Simulation summary

Calculations on Ga₂In₂Ba [I4/mmm] with r2SCAN meta-GGA yield a formation energy per atom of -0.51 eV atom⁻¹. With r²SCAN+rVV10, we obtain for Ac₃As₂Se [Immm] a formation energy per atom of -1.97 eV atom⁻¹. With r2SCAN meta-GGA, we obtain for Sc₂S₃O₉ [P6₃/m] a formation energy per atom of -2.17 eV atom⁻¹. With r2SCAN meta-GGA, we obtain for Au₂Pd₅La₄ [P2/m] a formation energy per atom of -0.88 eV atom⁻¹. With r2SCAN meta-GGA, we obtain for MgPdAgZn [F-43m] a formation energy per atom of -0.39 eV atom⁻¹. Calculations on Au₃PtSc₄ [Pmm2] with r2SCAN meta-GGA yield a formation energy per atom of -0.97 eV atom⁻¹. With r2SCAN meta-GGA, we obtain for SnGaLiO₄ [Imma] a formation energy per atom of -2.02 eV atom⁻¹. Calculations on InMnRb₂Br₆ [Fm3̄m] with r²SCAN+U+rVV10 yield a formation energy per atom of -1.42 eV atom⁻¹.